Task: estimate the r2SCAN molecular dynamics result for the recoil ejection of HfF from the surface of fluorinated m-HfO2 (001) slab, 7.6 bridging F/nm², then 0.9/nm² O each exchanged for 2 F (kick along the outward normal to the group HfF as a whole with ligands that it shared with its neighbours, which has 5 Hf-O, 1 Hf-F and 1 F-Hf bonds to the surface and whose Hf lies 2.23 Å below the highest atom, 1.06 nm² cell at 0 K, one trajectory after a recoil of 27.05 eV).
Answer: gain in potential energy (at 217.55 fs) 15.07 eV, gain in potential energy (at 243.5 fs) 14.75 eV and gain in potential energy (at 268.82 fs) 15.95 eV

Q: What does r2SCAN molecular dynamics give for one impact of a neutral 50 eV Ar atom on amorphous SiO2 slab bearing 1.4 free OH groups per square nanometer (incident at 30° from the normal, on a line that passes 1.65 Å from O 0.6 Å below the top and 1.90 Å from Si 1.2 Å below the top, slab at 0 K, depths below the host's highest atom, negative above it) (remark: one trajectory, not a mean; a learned potential made the glass)?
A: The gain in potential energy (at 0.8 fs) is -0.02 eV, the gain in potential energy (at 5 fs) is 0.09 eV, the gain in potential energy (at 9.2 fs) is 0.77 eV, the gain in potential energy (at 13.5 fs) is 2.82 eV, the gain in potential energy (at 17.8 fs) is 4.01 eV and the gain in potential energy (at 22.3 fs) is 3.21 eV.